Q: What does r²SCAN+SOC give for the point defect In(Ga)^0 in Ga2InZr2 (P4/mbm, #127) (30-atom supercell, referenced to the pure elements) (remark: doubtful: it includes the strain energy of another functional's geometry)?
A: The formation energy is 1.1 eV.

Task: estimate the PBEsol result for the point defect Si(Pd)^0 (11-fold site) in Pd6BaSi4 (P-6m2, #187) (33-atom supercell, referenced to the pure elements).
Answer: formation energy 2.0 eV

Q: What does HSE06 give for the point defect K(i)^0 in KRb4F5 (Immm, #71) (30-atom supercell, referenced to the pure elements) (remark: doubtful: it includes the strain energy of another functional's geometry)?
A: The formation energy is 3.6 eV.

Q: What does PBEsol give for the point defect V(Mg)^0 (site 1 of 3) in Rh4TiMg3 (P4/mmm, #123) (32-atom supercell, referenced to the pure elements)?
A: The formation energy is 3.6 eV.

Task: estimate the optB88-vdW result for a neutral Al vacancy (site 5 of 6) in NiAgCu2Al6 (Cm) (30-atom cell, from the pure elements) (remark: doubtful: it includes the strain energy of another functional's geometry).
Answer: formation energy 0.4 eV

Task: estimate the r²SCAN+rVV10 result for the point defect Pb(Ti)^0 in SnTi2Pb3O9 (Pmm2, #25) (30-atom supercell, referenced to the pure elements) (remark: doubtful: it includes the strain energy of another functional's geometry).
Answer: formation energy 7.9 eV

Task: estimate the PBEsol result for a neutral Ga-on-P antisite (site 4 of 5) in Ga8P5Sb3 (Pm) (32-atom cell, from the pure elements) (remark: doubtful).
Answer: formation energy 1.7 eV

Task: estimate the r²SCAN result for the point defect Ba(i)^0 in SnBa5S6 (C2/m, #12) (36-atom supercell, referenced to the pure elements).
Answer: formation energy -0.6 eV

Task: estimate the MACE-MPA-0 (machine-learned potential) result for a neutral Y-on-Ca antisite in CaYPd5Ge2 (P4/mmm) (36-atom cell, from the pure elements).
Answer: formation energy -1.1 eV

Task: estimate the HSE06 result for the point defect V(Te)^0 (site 2 of 8) in Mo2TiWTe8 (P1, #1) (24-atom supercell, referenced to the pure elements) (remark: doubtful: it includes the strain energy of another functional's geometry).
Answer: formation energy 1.4 eV

Task: estimate the HSE06 result for the point defect V(O)^0 in InCa3O (Pm-3m, #221) (35-atom supercell, referenced to the pure elements) (remark: doubtful: it includes the strain energy of another functional's geometry).
Answer: formation energy 6.2 eV

Q: What does r²SCAN+SOC give for a neutral P-on-Sb antisite in Ba2Sc2Sb2P (I4/mmm) (35-atom cell, from the pure elements)?
A: The formation energy is 0.3 eV.

Q: What does vdW-DF2 give for the point defect V(Ag)^0 in Ag2Au9Pd (P4/mmm, #123) (24-atom supercell, referenced to the pure elements) (remark: doubtful: it includes the strain energy of another functional's geometry)?
A: The formation energy is -0.7 eV.

Task: estimate the PET-MAD-S 1.6 (machine-learned potential) result for a neutral Pd vacancy (12-fold site) in Pd4Sn (Fdd2) (30-atom cell, Pd-rich).
Answer: formation energy 1.0 eV

Task: estimate the PBEsol result for a neutral Ge interstitial in SnGe (R3m) (32-atom cell, Sn-rich).
Answer: formation energy 1.9 eV

Task: estimate the MACE-MPA-0 (machine-learned potential) result for the point defect Te(i)^0 in ZnCdSeTe (I212121, #24) (32-atom supercell, referenced to the pure elements).
Answer: formation energy 1.8 eV

Q: What does MS-PBEl give for the point defect In(Sn)^0 in SnIn3Cu4 (Pmm2, #25) (32-atom supercell, referenced to the pure elements) (remark: doubtful: it includes the strain energy of another functional's geometry)?
A: The formation energy is 0.1 eV.

Task: estimate the SevenNet-l3i5 (machine-learned potential) result for the point defect V(Lu)^0 (site 4 of 4) in Lu4Ca3O9 (R3, #146) (32-atom supercell, referenced to the pure elements).
Answer: formation energy 12.7 eV

Q: What does PBEsol give for a neutral Au vacancy (site 3 of 5) in Au12AgZn3 (P4/mmm) (32-atom cell, from the pure elements)?
A: The formation energy is 0.6 eV.

Q: What does LDA give for a neutral Al vacancy (next to 4 Al, 6 Cu and 2 Zr) in ZrCu7Al5 (Cm) (26-atom cell, from the pure elements) (remark: doubtful: it includes the strain energy of another functional's geometry)?
A: The formation energy is 2.6 eV.

Task: estimate the HSE06 result for a neutral In-on-Ag antisite (site 2 of 2) in Sr5Ag2In (Fmmm) (32-atom cell, from the pure elements) (remark: doubtful: it includes the strain energy of another functional's geometry).
Answer: formation energy -0.3 eV

Task: estimate the HSE06 result for the point defect V(O)^0 (site 2 of 7) in Zn6MgO7 (Cm, #8) (28-atom supercell, referenced to the pure elements).
Answer: formation energy 4.5 eV

Q: What does PET-OMat-S (machine-learned potential) give for the point defect Pt(Pd)^0 (next to 2 Fe, 5 Pd and 5 Pt) in Pd5Pt5Fe2 (C2/m, #12) (36-atom supercell, referenced to the pure elements)?
A: The formation energy is -0.1 eV.

Task: estimate the vdW-DF3-opt2 result for a neutral Si vacancy (site 6 of 8) in Pt5Ni3Si8 (Pm) (32-atom cell, from the pure elements) (remark: doubtful: it includes the strain energy of another functional's geometry).
Answer: formation energy 0.9 eV